First-principles data

* indium gallium zinc oxide (R3m), sodium incorporated on the zinc sublattice: DFT-HSE06 (remark: a lower state may be missing; the carriers may be the host's own; a charge may not be stable; the host's gap may be too narrow; not checked against measurements) ε(0/+) − E_v 0.31 eV, E_c − ε(0/+) 2.74 eV